{"compound": "C diffusion along the (11-22)[1-100] symmetric tilt grain boundary in hcp Ru", "method": "RPBE", "remark": "the same calculation in r2SCAN missed its lab check", "activation energy for diffusion along [1-100] (including any defect formation energy) [eV]": 1.74, "activation energy for diffusion along [11-2-3] (including any defect formation energy) [eV]": 1.49, "activation energy in the easiest direction minus the bulk value [eV]": 0.09, "lowest grain-boundary diffusion activation energy relative to bulk, including the segregation energy [eV]": -0.69}
{"compound": "Ge diffusion in fcc Rh (bulk)", "method": "GGA-PBEsol", "remark": "the same calculation in r2SCAN missed its lab check", "Ea (diffusion, incl. any defect formation) [eV]": 3.45}